Compound  Case  Method  C_Q(⁶⁹Ga) [MHz]  net spin within the atom's Voronoi cell [electrons]
gallium nitride (GaN)  Na incorporated on the Ga sublattice (NaGa), charge 0, spin 1, about Cs symmetry, nucleus: Ga with 4 N at 1.89 to 1.98 Å, 4.8 Å from the atom with the most spin, mean of 3 alike  r2SCAN on HSE06 geometries  -17.7  0.000